* C₆H₆BIO₂ in P1̄: r²SCAN (remark: doubtful) harmonic mean of the directional hole effective masses 4.272 m₀
* YGaI2Cl2 in P-1: rVV10 harmonic mean of the directional hole effective masses 0.721 m₀
* C2H9N4Te4P in Cc, at 2.5 GPa: LDA harmonic mean of the directional hole effective masses 0.883 m₀
* Cu₄Sb₄Se₃STe₄ in Pm, -3% biaxial strain in the (001) plane, other dimensions held: rev-vdW-DF2 harmonic mean of the directional hole effective masses 0.492 m₀, total energy per atom referenced to zero strain 17.81 meV/atom, average in-plane stress (tensile positive) -3.891 GPa
* SnPt₂Se₆ in C2/m: r2SCAN+D3(BJ) harmonic mean of the directional hole effective masses 0.478 m₀
* NaRhS₂ in R3m: r²SCAN harmonic mean of the directional hole effective masses 1.502 m₀, modulus of rigidity (Hill average) 31.57 GPa, E_VRH 83.01 GPa, stiffness matrix element C11 156.4 GPa, stiffness matrix element C12 54.75 GPa
* Cu₂AlBSe₄ in I4̄: GGA-PBEsol harmonic mean of the directional hole effective masses 0.396 m₀, modulus of rigidity (Hill average) 38.02 GPa, E_VRH 99.31 GPa, stiffness matrix element C11 117.6 GPa, stiffness matrix element C12 66.61 GPa
* C₄H₁₂Cl₂CoN₂₀ in P4nc, at 16 GPa: GGA-PBEsol (remark: doubtful) harmonic mean of the directional hole effective masses 0.857 m₀
* Sc₃AlGaN₅ in Imm2: rSCAN harmonic mean of the directional hole effective masses 0.431 m₀
* cotunnite (PbCl2) in Pnma, +1.5% shear strain between [010] and [100]: r²SCAN harmonic mean of the directional hole effective masses 1.915 m₀, total energy per atom referenced to zero strain 0.428 meV/atom, shear stress component 0.342 GPa
* LiTiPtGa in F-43m, on the lattice of LiZrPtGa: GGA-PBEsol harmonic mean of the directional hole effective masses 1.084 m₀, median ħω of optical transitions 2.156 eV
* ordered Ga₀.₈₇₅Al₀.₁₂₅Se in P3m1: r2SCAN+D3(BJ) harmonic mean of the directional hole effective masses 0.372 m₀, modulus of rigidity (Hill average) 19.52 GPa, E_VRH 48.48 GPa, stiffness matrix element C11 103.5 GPa, stiffness matrix element C12 27.11 GPa